cubic C4 Ge1 Si3 (P$\bar{4}$3m) by HSE06 (remark: doubtful: it includes the strain energy of another functional's geometry) => energy of mixing from SiC and GeC in the F-43m structure 6.403 meV/atom